Compound	Case	Functional	Remark	Work function of the uncoated surface [eV]
(111) face of bare iridium	ordered monolayer of the alcohol C10H5F17O (R-OH → RO* + ½ H2, R = 1H,1H,2H,2H-perfluorodecyl), 3.14 molecules per nm², 2 per cell	rev-vdW-DF2	not checked against measurements	5.79